With GGA-PBEsol, we obtain for Ga₆AlInSb₈ (#6) (mid pair) a pair binding energy (negative = bound) of -0.002 eV.
With r²SCAN, we obtain for RuMn₇N₈ (#123) (distant dopant pair) (remark: not the ground state; doubtful) a pair binding energy (negative = bound) of 0.284 eV.
With r2SCAN+rVV10, we obtain for ZnNi₂Co₃Si₉ (#15) (distant dopant pair) (remark: doubtful: it includes the strain energy of another functional's geometry) a pair binding energy (negative = bound) of 0.171 eV.
With r²SCAN, we obtain for In2Ta2CO7 (P1) (middle pair) (remark: doubtful: the reference from which the result counts may be unsound) a pair binding energy (negative = bound) of -0.150 eV.
Calculations on Ga₆Cu₅ScSi (#1) (distant dopant pair) with HSEsol (remark: doubtful: it includes the strain energy of another functional's geometry) yield a pair binding energy (negative = bound) of -0.003 eV.
With r²SCAN, we obtain for Ni₅SbGe₂S₈ (#111) (mid pair) (remark: doubtful) a pair binding energy (negative = bound) of -0.113 eV.
With SCAN+rVV10, we obtain for SnAl₆In₂Sb₇ (#5) (two solute atoms near each other) (remark: doubtful: it includes the strain energy of another functional's geometry) a pair binding energy (negative = bound) of 0.005 eV.
Calculations on Al₆Ga₁₀PSe₁₃S₂ (#156) (mid pair) with rVV10 (remark: doubtful: the reference from which the result counts may be unsound) yield a pair binding energy (negative = bound) of -0.430 eV.